First-principles data

1. unsupported (011) nanosheet comprising 8 cationic layers of orthorhombic Pca21-Hf0.5Zr0.5O2, polar axis c, Hf and Zr in alternate planes, at +1.5% biaxial strain, bare: r²SCAN on r²SCAN+rVV10 geometries (remark: not checked against measurements; it may have no barrier to the lower form; only metastable) vacuum level of the positively polarized surface relative to the negatively polarized surface -1.64 eV